First-principles data

At the HSE level, TaNi₂Al₂Ge [No. 139] (remark: doubtful: the cell and its end members may not have kept one structure) shows a ΔH_mix relative to TaNi₂Al₃ (P4/mmm) and TaNi₂Ge₃ (P4/mmm) of -65.99 meV per atom.